Computed values

We ran r2SCAN on r2SCAN+rVV10 geometries on an isolated TiO2(101) slab of 4 cation layers cleaved from bulk anatase (I41/amd) (double-sided adsorption, 2 HF per side per (2×1) cell of 39 Å²) (remark: not checked against measurements; these methods wrongly put other TiO2 phases below rutile) and found that its energy relative to the bulk rutile (P42/mnm) phase and free HF at 0 K is -179.9 meV per cation and its energy of the crystal that it was cut from relative to the bulk rutile (P42/mnm) phase is -42.5 meV per cation.